DFT results

formula; symmetry; case; experimental value; functional; remark; calculated E_gap [eV]
Ga4AlSb5; Cm; +1.5% uniaxial strain along [0001]; Al0.2Ga0.8Sb (alloy, F-43m): band gap 0.94 eV (300 K, cast ingot, p-type 8.6e17 to 2.8e18 cm-3, optical); GGA-PBEsol; doubtful: it relaxed to a cell whose proportions differ from the given one's by over 8%; 0.1
Ba3MnSb2O6; #164; P = 3 GPa; -; GGA-PBEsol; -; 0.0
MgVO3; Cmcm; -; -; HSE06 hybrid DFT; -; 4.0
TiSn3S7Se; #160; uniaxial [0001] strain of -2%; -; B1WC; -; 1.3
FeSbO4; C2; -; -; r2SCAN meta-GGA; -; 2.4
LaGaTeSe; #6; -; -; M06-HF; -; 5.1
Fe2CoPt3; #65; P = 5 GPa; -; vdW-DF2; -; 0.0
MnFe5Ga6; #71; -; -; HSE03; not the ground state; 0.0
Ge5Si10C; #156; +2% (0001) biaxial strain, out-of-plane dimension fixed; -; HSE06 hybrid DFT; -; 0.0
Ni3Fe; #194; -; -; r2SCAN-L; -; 0.0
ordered Hg0.2Mg0.8S; #82; uniaxial [110] strain of +1.5%; -; HSE12; -; 3.7
MgSnZnSe3; #156; -; -; HSE06 hybrid DFT; doubtful; 0.2
Sn2NiF6; #147; nonmagnetic calculation; -; r2SCAN+rVV10; -; 0.0
NbPt6Ga; P4/mmm; -; -; MS2; -; 0.0
C16H8N2; #2; P = 2 GPa; -; DFT-LDA; -; 1.3
TiCo2CuAlGa; #38; -; -; mBEEF; -; 0.0
Ca3BeN2O; #123; -; -; r2SCAN meta-GGA; -; 1.7
PdNiInSb; #99; -; -; HSE06 hybrid DFT; -; 0.0
Mg2SnSe4; #227; (001)-plane biaxial strain: -0.8%; -; DFT-LDA; -; 0.0
C3H3BrN2S3; #11; (001)-plane biaxial strain: -1.5%; -; HSE06+D3(BJ); -; 2.2
LiSc2OsO6; #14; +1.5% (001) biaxial strain, out-of-plane dimension fixed; -; evGW0@r2SCAN; -; 2.2
La4SbS7; P-4m2; on the lattice of La4AsS7; -; GAM; -; 0.0
LaCuGe; #187; (0001)-plane biaxial strain: +1.5%; -; SCAN; -; 0.0
PbSi6CGe6; #8; (001)-plane biaxial strain: -1%; -; BEEF-vdW; -; 0.0